Relaxed structures from a DFT study of the aqueous cleavage of the Si-O bond of Si(OH)2F-OSi(OH)3 (a cluster model of SiO2) by HF2⁻; 4 further explicit waters

They can include metastable forms and fragments. Learned potentials proposed many of the starting structures.

The reactants' complex (3 F, 14 H, 10 O and 2 Si atoms, charge -1, singlet), relaxed in B3LYP-D4 in a continuum of water:
29
pbc="F F F"
O -1.828 0.01 0.56
Si -1.544 -1.398 -0.222
O -2.893 -2.326 -0.197
O -0.44 -2.325 0.516
O -1.105 -1.066 -1.756
Si -0.529 -0.206 -2.997
O -0.987 1.345 -2.903
O 1.055 -0.439 -3.214
F -1.21 -0.785 -4.335
F 2.498 0.283 -1.262
F -0.91 2.158 -0.474
O 1.498 0.732 2.481
O 1.452 1.956 0.169
O -1.063 0.327 3.179
O 2.036 -1.417 0.751
H -1.5 0.873 0.164
H -3.727 -1.932 -0.493
H 0.503 -1.989 0.59
H -0.987 1.753 -1.989
H 1.667 -0.158 -2.464
H 0.456 2.06 -0.104
H 2.017 1.115 3.205
H 0.575 0.592 2.832
H 1.471 1.543 1.093
H 1.904 1.26 -0.477
H -1.199 -0.505 3.658
H -1.413 0.162 2.271
H 2.252 -0.874 -0.045
H 1.951 -0.751 1.466

The products' complex (3 F, 14 H, 10 O and 2 Si atoms, charge -1, singlet), relaxed in B3LYP-D4 in a continuum of water:
29
pbc="F F F"
O -0.086 -2.009 2.184
Si 0.964 -0.762 2.283
O 1.643 -0.826 3.775
O 2.234 -0.859 1.27
O 0.12 0.626 2.036
Si 0.939 -0.452 -2.385
O 1.708 0.231 -1.078
O -0.584 -1.153 -2.317
F 1.629 -1.945 -2.014
F 1.72 -0.435 -3.827
F 0.216 1.069 -2.81
O -1.518 2.373 -1.075
O 0.854 2.491 0.236
O -1.66 -2.122 -0.017
O -2.362 0.487 0.765
H -0.657 -2.081 1.377
H 1.063 -0.946 4.541
H 2.094 -0.514 0.345
H 1.461 1.144 -0.808
H -1.301 -0.548 -2.557
H 1.253 3.361 0.386
H -1.048 1.897 -1.786
H -1.885 1.663 -0.491
H -2.316 -0.436 0.437
H -0.025 2.644 -0.198
H -2.178 -2.924 -0.183
H -1.226 -1.888 -0.875
H -1.549 0.563 1.312
H 0.496 1.352 1.474

An intermediate (3 F, 14 H, 10 O and 2 Si atoms, charge -1, singlet), relaxed in B3LYP-D4 in a continuum of water:
29
pbc="F F F"
O -2.15 -1.01 -2.894
Si -1.026 -0.77 -1.723
O -0.126 -2.124 -1.621
O -0.074 0.47 -2.218
O -1.766 -0.388 -0.337
Si -1.617 -0.157 1.298
O -2.997 0.016 2.219
O -0.056 -0.06 1.938
F -1.621 -1.817 1.637
F 1.398 -1.86 2.49
F -1.574 1.587 1.069
O 1.642 1.87 1.255
O -0.824 2.827 -1.195
O 2.117 -2.165 -0.091
O 2.441 0.475 -0.947
H -2.831 -1.683 -2.75
H 0.674 -2.153 -1.036
H -0.342 1.384 -1.921
H -3.309 0.93 2.275
H 0.491 0.752 1.735
H 0.73 -1.085 2.263
H 1.229 2.69 0.944
H 1.971 1.419 0.433
H -1.091 2.467 -0.319
H -0.056 3.391 -1.014
H 2.744 -2.887 -0.251
H 1.933 -2.169 0.876
H 2.468 -0.453 -0.626
H 1.623 0.502 -1.489
